1. ZrSiON glass (33.9 at.% Zr, 2.5 at.% Si, 45.2 at.% O and 18.4 at.% N): r2SCAN (remark: a learned potential made the glass) static dielectric constant 24.9
2. zirconium lanthanum silicon aluminum oxide glass (La/(Zr+La+Si+Al) = 0.26, Si/(Zr+La+Si+Al) = 0.26, Al/(Zr+La+Si+Al) = 0.12): r2SCAN (remark: a learned potential made the glass) static dielectric constant 15.6